Calculated properties

Compound & System & Functional & Remark & Shift of the electron barrier (doped less clean) [eV] \\
\hline
boron replacing silicon at the interface of C54 TiSi₂(010) on Si(001) & 0.67 × 10¹⁴ atoms per square centimeter & r²SCAN & another sort of site lies lower; an idealized interface; this method failed its lab check & 0.11 \\